compound  symmetry  system  method  dopant acceptor level above the valence-band top [eV]  defect's deepest level, from the nearer band edge [eV]
YMgI5  No. 10  Te_I defect  r2SCAN+rVV10, against HSE06's band edges  0.74  0.74
AcMgI5  No. 10  Te_I defect  r2SCAN+rVV10, against HSE06's band edges  0.71  0.71
Sr2SiSe4  No. 62  Na_Sr defect  r2SCAN+rVV10, against HSE06's band edges  0.88  0.88
ZnBeS2  No. 122  Li_Be defect  r2SCAN, against HSE06's band edges  0.49  0.49